Calculated properties

r2SCAN with HSE06's shift run on a-Ge₄₁Te₃₃S₂₆ (remark: a learned potential made the glass) finished: refractive index at 1550 nm = 3.530
r2SCAN with HSE06's shift run on a-Te₆₉Sb₁₆Se₁₅ (remark: a learned potential made the glass) finished: refractive index at 1550 nm = 4.720
r2SCAN with HSE06's shift run on a-Sb₄₈Te₄₀Ge₁₂ (remark: a learned potential made the glass) finished: refractive index at 1550 nm = 5.435
r2SCAN with HSE06's shift run on a-S₆₆Sb₂₆Ge₈ (remark: a learned potential made the glass) finished: refractive index at 1550 nm = 2.531
r2SCAN with HSE06's shift run on a-Te₆₅Sb₁₈Ge₁₇ (remark: a learned potential made the glass) finished: refractive index at 1550 nm = 4.844
r2SCAN with HSE06's shift run on a-As₃₁Sb₂₆S₂₅Se₁₈ (remark: a learned potential made the glass) finished: refractive index at 1550 nm = 3.315
r2SCAN with HSE06's shift run on amorphous Ge24Te57Se19 (remark: a learned potential made the glass) finished: refractive index at 1550 nm = 3.806
r2SCAN with HSE06's shift run on a-Sb₄₂Te₃₃Ge₂₅ (remark: a learned potential made the glass) finished: refractive index at 1550 nm = 5.561